{"compound": "V3Ru2Ga2", "space_group": "#166", "method": "LDA", "remark": "doubtful: it includes the strain energy of another functional's geometry", "E_f [eV per atom]": -0.3}
{"compound": "GaAlNAs", "space_group": "#17", "method": "r²SCAN+rVV10", "E_f [eV per atom]": -0.5}
{"compound": "KHTe", "space_group": "P1", "method": "r²SCAN", "remark": "doubtful: it includes the strain energy of another functional's geometry", "E_f [eV per atom]": -0.7}
{"compound": "Ni2InSnBi2", "space_group": "P42/mcm", "method": "LDA", "remark": "doubtful: it includes the strain energy of another functional's geometry", "E_f [eV per atom]": 0.1}